## Ru(0001) surface with a 1/4 ML p(2×2) oxygen adlayer in hcp hollow sites, C atom (bonded to H, 2 C and Mg; one of 5 alike) of intact adsorbed MgCp2, surface coverage 0.99 nm⁻²
r²SCAN+rVV10 results
remark: partly dissociated, with a bond stretched by over 18%
internuclear distance of the carbon-hydrogen bond: 1.08 Å
shortest C–C bond length: 1.40 Å
longest C–C bond length: 1.43 Å
internuclear distance of the carbon-magnesium bond: 2.39 Å
vertical distance above the highest heavy atom of the adsorbate-free surface: 3.3 Å

## gaseous tris(ethylcyclopentadienyl)yttrium (Y(EtCp)3), C atom (bonded to H, 2 C and Y; C-C 1.41 to 1.42 Å, C-Y 2.65 Å; one of 6 alike), isolated molecule
r²SCAN+rVV10 results
internuclear distance of the carbon-hydrogen bond: 1.08 Å